GaAl3P2As2 in No. 115, neutral point defect Al_As, 32-atom cell by GGA-PBEsol -> mean radial displacement of the defect's first coordination shell (positive outward) 0.111 Å, max. displacement of host atoms 0.132 Å
strontium nickel silicide (SrNiSi2) in No. 160, neutral point defect Va_Sr, 32-atom cell by r²SCAN -> mean radial displacement of the defect's first coordination shell (positive outward) -0.005 Å, max. displacement of host atoms 0.095 Å
copper tin gallium oxide (CuSn2GaO4) in No. 12, neutral point defect Cu_Sn, 32-atom cell by r²SCAN -> mean radial displacement of the defect's first coordination shell (positive outward) 0.012 Å, max. displacement of host atoms 0.150 Å
indium gallium arsenide (In3Ga4As7) in No. 146, neutral point defect As_In, 28-atom cell by r²SCAN -> mean radial displacement of the defect's first coordination shell (positive outward) -0.001 Å, max. displacement of host atoms 0.045 Å
sodium actinium iron hydride (NaAcFeH6) in No. 156, neutral point defect Na_Fe, 54-atom cell by r²SCAN -> mean radial displacement of the defect's first coordination shell (positive outward) 0.486 Å, max. displacement of host atoms 0.605 Å
InGa6P3Sb4 in No. 8, neutral point defect In_P (site 2 of 3), 42-atom cell by r²SCAN -> mean radial displacement of the defect's first coordination shell (positive outward) 0.159 Å, max. displacement of host atoms 0.243 Å
platinum copper germanide (Pt2Cu5Ge) in No. 55, neutral point defect Cu_Pt, 32-atom cell by r²SCAN -> mean radial displacement of the defect's first coordination shell (positive outward) -0.034 Å, max. displacement of host atoms 0.076 Å
yttrium scandium indium nitride (Y2Sc4InN7) in No. 166, neutral point defect Va_Sc (site 2 of 2), 42-atom cell by r²SCAN -> mean radial displacement of the defect's first coordination shell (positive outward) 0.178 Å, max. displacement of host atoms 0.183 Å
hafnium tantalum carbide (Hf2Ta2C3) in No. 160, neutral point defect Ta_Hf (3-fold site), 28-atom cell by r²SCAN -> mean radial displacement of the defect's first coordination shell (positive outward) -0.033 Å, max. displacement of host atoms 0.036 Å
ScZn2SbO6 in No. 146, neutral point defect Sb_Sc, 40-atom cell by r²SCAN -> mean radial displacement of the defect's first coordination shell (positive outward) 0.103 Å, max. displacement of host atoms 0.141 Å
Sn5SiGe6 in P1, neutral Ge-on-Sn antisite (next to 1 Ge, 2 Si and 1 Sn), 24-atom cell by GGA-PBEsol -> mean radial displacement of the defect's first coordination shell (positive outward) -0.119 Å, max. displacement of host atoms 0.124 Å
Fe2CoGa intermetallic in No. 123, neutral point defect Va_Fe, 32-atom cell by r²SCAN -> mean radial displacement of the defect's first coordination shell (positive outward) -0.022 Å, max. displacement of host atoms 0.079 Å
Ir5GaAl4 in P4/mmm, neutral Ga-on-Ir antisite (site 1 of 3), 40-atom cell by r²SCAN -> mean radial displacement of the defect's first coordination shell (positive outward) 0.032 Å, max. displacement of host atoms 0.034 Å
BaPdGa6 intermetallic in No. 123, neutral point defect Ga_Pd, 32-atom cell by r²SCAN -> mean radial displacement of the defect's first coordination shell (positive outward) 0.072 Å, max. displacement of host atoms 0.074 Å
TiTaIr2 intermetallic in No. 123, neutral point defect Ir_Ti, 32-atom cell by r²SCAN -> mean radial displacement of the defect's first coordination shell (positive outward) -0.015 Å, max. displacement of host atoms 0.235 Å
calcium palladium platinum germanide (CaPdPtGe2) in No. 119, neutral point defect Va_Ge, 25-atom cell by GGA-PBEsol -> mean radial displacement of the defect's first coordination shell (positive outward) -0.440 Å, max. displacement of host atoms 0.988 Å
zirconium palladium antimonide (Zr3Pd4Sb4) in No. 1, neutral point defect Va_Sb (site 3 of 4), 33-atom cell by r²SCAN -> mean radial displacement of the defect's first coordination shell (positive outward) -0.137 Å, max. displacement of host atoms 0.235 Å
In6GaN2As5 in R3m, neutral As vacancy (site 2 of 5), 42-atom cell by r²SCAN -> mean radial displacement of the defect's first coordination shell (positive outward) -0.196 Å, max. displacement of host atoms 0.428 Å
potassium copper hydride (KCuH2) in No. 122, neutral point defect Va_H, 32-atom cell by r²SCAN -> mean radial displacement of the defect's first coordination shell (positive outward) -0.112 Å, max. displacement of host atoms 0.462 Å
Zr2V3Ir in P63/mmc, neutral V-on-Ir antisite, 36-atom cell by r²SCAN -> mean radial displacement of the defect's first coordination shell (positive outward) -0.012 Å, max. displacement of host atoms 0.017 Å
MoRu4Al3 intermetallic in No. 123, neutral point defect Va_Al (site 2 of 3), 32-atom cell by r²SCAN -> mean radial displacement of the defect's first coordination shell (positive outward) -0.021 Å, max. displacement of host atoms 0.062 Å
Ti2PtAl3 intermetallic in No. 65, neutral point defect Va_Pt, 36-atom cell by r²SCAN -> mean radial displacement of the defect's first coordination shell (positive outward) 0.013 Å, max. displacement of host atoms 0.047 Å
Ti2W intermetallic in No. 164, neutral point defect Va_Ti, 27-atom cell by r²SCAN (remark: doubtful: the result may have an error that comes from the set-up or the analysis) -> mean radial displacement of the defect's first coordination shell (positive outward) -0.022 Å
W3MoGe2Si6 in No. 6, neutral point defect Va_Si (next to 2 Ge, 3 Si and 5 W), 24-atom cell by r²SCAN -> mean radial displacement of the defect's first coordination shell (positive outward) -0.017 Å, max. displacement of host atoms 0.147 Å
Y8As4P3S in No. 166, neutral point defect As_P, 32-atom cell by r²SCAN -> mean radial displacement of the defect's first coordination shell (positive outward) 0.031 Å, max. displacement of host atoms 0.032 Å
Ga3Al2N2P3 in No. 119, neutral point defect N_P (next to 4 Al), 50-atom cell by HSE -> mean radial displacement of the defect's first coordination shell (positive outward) -0.315 Å, max. displacement of host atoms 0.317 Å
magnesium cadmium zinc oxide (Mg2CdZn3O6) in No. 6, neutral point defect Va_Zn (site 3 of 3), 24-atom cell by r²SCAN -> mean radial displacement of the defect's first coordination shell (positive outward) 0.228 Å, max. displacement of host atoms 0.297 Å
MoFeRhNi in I-4m2, neutral Mo-on-Ni antisite, 36-atom cell by r²SCAN -> mean radial displacement of the defect's first coordination shell (positive outward) 0.039 Å, max. displacement of host atoms 0.077 Å
In2Al6As3Sb5 in No. 160, neutral point defect As_Sb (site 3 of 5), 48-atom cell by GGA-PBEsol -> mean radial displacement of the defect's first coordination shell (positive outward) -0.143 Å, max. displacement of host atoms 0.149 Å
Y6SiTe3S2 in No. 12, neutral point defect Va_Y (site 2 of 2), 36-atom cell by r²SCAN -> mean radial displacement of the defect's first coordination shell (positive outward) 0.017 Å, max. displacement of host atoms 0.117 Å
In4Al3P2As5 in P1, neutral P vacancy (next to 3 Al and 1 In), 28-atom cell by r²SCAN -> mean radial displacement of the defect's first coordination shell (positive outward) -0.108 Å, max. displacement of host atoms 0.877 Å
MgGa2Se2Te2 in No. 1, neutral point defect Mg_Ga (site 1 of 2), 35-atom cell by r²SCAN -> mean radial displacement of the defect's first coordination shell (positive outward) 0.140 Å, max. displacement of host atoms 0.225 Å